Calculated properties

c(4×4)β reconstruction of clean AlAs(001), neutral C atom on As's site, 1.28 nm² surface cell; rev-vdW-DF2//r²SCAN+rVV10 (remark: r2SCAN+rVV10 missed its lab check; a carrier lies partly on the slab's underside; may include the trapping of the dopant's carrier); segregation energy from the eighth atomic layer to the top atomic layer (negative if favourable): 0.91 eV; segregation energy from the eighth atomic layer to the second atomic layer (a fourfold site next to two anions) (negative if favourable): 0.17 eV; segregation energy from the eighth atomic layer to the second atomic layer (a threefold site next to one anion) (negative if favourable): 0.34 eV; ΔE_seg from layer 8 to layer 4 (negative values favour segregation): -0.50 eV; segregation energy from the eighth atomic layer to the sixth atomic layer (negative if favourable): 0.00 eV